Simulation summary

[RPBE adsorption energies and vibrations in a desorption rate by detailed balance] Pt3Sn/Pt(111) under +1.5% strain at 150 °C: desorption temperature = 326 K
[RPBE adsorption energies and vibrations in a desorption rate by detailed balance] Rh(111)-supported Pt3Ag with an interlayer of Co (200 °C): desorption temperature = 219 K